W_Hf substitutional defect in amorphous Hf41Si11N48, mean over sites; RPBE on r²SCAN geometries (remark: not checked against measurements; a learned potential made the glass; the electronic state varies in some hops; sites were chosen for an easy hop of the host's atom); ΔE‡ for the hop into a neighboring Hf vacancy: 1.53 eV; vacancy-mechanism activation energy referenced to Hf self-diffusion, ΔE_m − E_b with E_b positive for attraction: 0.16 eV
Cu_Hf substitutional defect in amorphous Hf41Si11N48, mean over sites; DFT (r2SCAN) (remark: not checked against measurements; a learned potential made the glass; sites were chosen for an easy hop of the host's atom); ΔE‡ for the hop into a neighboring Hf vacancy: 0.34 eV